Nb2W, (001) film, ≈10 Å thick, Nb → Ta substitution at the outermost Nb sites
functional: DFT-PBEsol
density of electronic states g(E) within roughly 0.2 eV on either side of the Fermi level: 1.073 states/eV per atom

rhombohedral LaCuO3 in R-3c, no. 167, lutetium substitutional on lanthanum, substituted fraction x = 1/8
functional: r²SCAN+SOC
remark: doubtful: it includes the strain energy of another functional's geometry
ΔE_sub: 0.8 eV

tetragonal Zr4NiSn in P4/mcc, no. 124, antimony substitutional on tin, substituted fraction x = 1/4
functional: r²SCAN+SOC
density of electronic states g(E) within roughly 0.4 eV on either side of the Fermi level: 1.051 states/eV per atom

hexagonal Nb2IrCo3 (10-10) surface in P63/mmc, no. 194, thickness t = 4.1 Å
functional: DFT-r2SCAN
average distance from each atom to its closest neighbor: 2.394 Å
z_max − z_min of the slab's atomic positions: 2.811 Å
minimum atomic pair distance r_min: 2.261 Å

Ga2Se3 in I41md
functional: DFT-r2SCAN
cell parameter a: 7.122 Å
cell parameter along the c axis: 11.11 Å

trigonal ZrSnS3Se in P3m1, no. 156, lead substitutional on tin (site 1 of 2), substituted fraction x = 1/6
functional: DFT (LDA)
remark: doubtful: it includes the strain energy of another functional's geometry
ΔE_sub: 1.3 eV

orthorhombic Cu2FeSiSe4 in Fmm2, no. 42, neutral copper on the iron site, 32-atom simulation cell, with respect to the elemental phases
functional: PET-OMat-S (machine-learned potential)
defect formation enthalpy ΔH_f: -0.6 eV

rhombohedral Zr3Ta3Ir2 in R32, no. 155
functional: DFT-r2SCAN
density: 13.64 g cm⁻³
average distance from each atom to its closest neighbor: 2.698 Å
cell parameter a: 7.466 Å
cell parameter along the c axis: 9.086 Å
average distance between Zr and its 14 nearest neighbours: 3.066 Å
average distance between Ta and its 14 nearest neighbours: 3.056 Å

tetragonal ZrMoO4 (110) surface in I41/amd, no. 141, thickness t = 7.0 Å
functional: TM
largest atomic spin magnetic moment: 1.676 μB

orthorhombic Ta3W3Mo2 in Amm2, no. 38, scandium substitutional on tantalum (next to 2 Mo, 2 Ta and 4 W), substituted fraction x = 1/12
functional: DFT-HSE06
density of electronic states g(E) within roughly 0.4 eV on either side of the Fermi level: 0.568 states/eV per atom

trigonal Fe4Co in P-3m1, no. 164, nickel substitutional on iron (site 3 of 4), Ni doping level: 4.17%
functional: DFT-HSE06
remark: doubtful: the cell isn't fully relaxed
density of electronic states g(E) within roughly 0.4 eV on either side of the Fermi level: 0.823 states/eV per atom

rhombohedral BaPtZnIn in R3m, no. 160, aluminum substitutional on platinum, substituted fraction x = 1/8
functional: DFT-r2SCAN
cell parameter a: 4.518 Å
cell parameter along the c axis: 18.21 Å
mean dopant–neighbour distance over the 6 closest atoms: 2.768 Å
relative change in volume per atom: 0.782 %

V2CS2 in P-3m1
functional: DFT-r2SCAN
density of electronic states g(E) within roughly 0.2 eV on either side of the Fermi level: 0.311 states/eV per atom

monoclinic Mg2Zn2Se3Te in Cm, no. 8
functional: DFT-PBEsol
softest optical mode frequency at q = 0 (negative if unstable): 45.36 1/cm

rhombohedral HfZr3Se8 in R-3m, no. 166, sheet, 1L
functional: HSE06+D3
cleavage energy E_cl: 0.2 J m⁻²

rock salt cerium monoxide (001) surface, thickness t = 9.8 Å
functional: DFT-PBEsol
density of electronic states g(E) within roughly 0.2 eV on either side of the Fermi level: 2.377 states/eV per atom